When Pt3NiCu4 (Amm2, #38) is calculated with r2SCAN, the average DOS within approximately ±0.4 eV of the Fermi level is 0.769 states/eV per atom, the near-EF spin polarization is -30.64 % and the largest local spin magnetic moment μ_spin is 0.686 Bohr magnetons.
We ran r2SCAN+D3(BJ) on the neutral hydrogen interstitial in Sr3Ag2In9 (C2/m, #12) (supercell size: 28 atoms) and found that its average DOS within approximately ±0.4 eV of the Fermi level is 0.256 states/eV per atom.
We ran rMS-RPBEl on a neutral vacant sulfur site (site 3 of 3) in Ni2GaS3 (Cc, #9) (supercell size: 36 atoms) and found that its average DOS within approximately ±0.4 eV of the Fermi level is 0.816 states/eV per atom.
We ran HSE06 on gold incorporated on the platinum sublattice (12-fold site) in Pt5Sn2 (P4/mmm, #123) (substitution level 1/20) and found that its average DOS within approximately ±0.4 eV of the Fermi level is 0.182 states/eV per atom.